Calculated properties

elpasolite CLYB
functional: PBEsol
calculated band gap: 3.99 eV
observed: band gap = 5.7 eV

rhombohedral AuRhS2 [R-3m, no. 166]
functional: optB88-vdW
electron effective mass: 0.32 m_0

tetragonal Li2Cu [I4/mmm, no. 139]
functional: HSE12s
DOS near EF (about ±0.2 eV): 0.345 states/eV per atom
average band velocity magnitude at EF: 7.825 10⁵ m/s

orthorhombic Ca3BrCl5 [Amm2, no. 38]
functional: optB88-vdW
remark: doubtful
hole conductivity effective mass (directional harmonic mean): 2.396 m_0

cubic ScMoV4 [F-43m, no. 216]
functional: HSE06
E_form: 0.16 eV per atom

tetragonal RuPd2NiGe2 [P-4m2, no. 115], +1.5% [001] uniaxial strain, lateral dimensions fixed
functional: PET-OMat-S (machine-learned potential)
lowest zone-center optical phonon frequency (negative if imaginary): 64.82 cm^-1

MgPSe2Br [C2/m]
functional: r2SCAN
E_form: -0.79 eV per atom

tetragonal SrLa2S2F4 [I4/mmm, no. 139], (001)-plane biaxial strain: +0.5%
functional: evGW@r²SCAN
calculated band gap: 4.46 eV

trigonal ScIn5N6 [P3m1, no. 156]
functional: r2SCAN
remark: doubtful
c-axis phonon thermal conductivity κph at T = 300 K: 37.43 W/(m·K)

TaRuNiCu [Pmmm]
functional: PBEsol
DOS near EF (about ±0.2 eV): 0.237 states/eV per atom
average band velocity magnitude at EF: 3.674 10⁵ m/s
G_Hill: 111.4 GPa
Young's modulus E in the Hill approximation: 290.3 GPa
ν_VRH: 0.303
vL (polycrystal): 5.530 km/s

orthorhombic ordered MgTe0.5S0.25Se0.25 [Pmm2, no. 25]
functional: r2SCAN
mean electronic dielectric constant ε∞: 4.573
static refractive index n(0) averaged over directions: 2.139

YFe2SiP [I4mm]
functional: r2SCAN
E_form: -0.74 eV per atom